When Ag2CdGeS4 (space group Pna21) is calculated with AMSET without the carriers' screening of phonons (r²SCAN's bands fitted to HSE06's, with spin-orbit coupling), the AMSET-calculated hole mobility μ_h at 900 K is 2 cm²/(V s), the AMSET power factor S²σ at optimal hole doping at 900 K is 4.0 μW/(cm K²), the Seebeck coefficient calculated with AMSET at 900 K and a hole concentration of 10¹⁹ cm⁻³ is 536 uV/K, the dimensionless figure of merit at 900 K, optimized over hole concentration, for an assumed phonon thermal conductivity is 0.32, the μ_h (AMSET, 900 K, second-best axis) is 2 cm²/(V s) and the Fröhlich scattering rate for holes in the pristine material at 900 K is 437.7 per ps.